First-principles data

compound; case; theory; remark; stable charge state q for any E_F in the a-InGa3Zn2O8 gap [e]
near-interface Ga_Al in an a-Al2O3/a-InGa3Zn2O8 stack; at a depth of 0.2 Å in amorphous InGa3Zn2O8 from interface 1, 5-fold coordinated by O; hybrid DFT (HSE06); "one site in one model; shallow levels aren't counted"; 0.00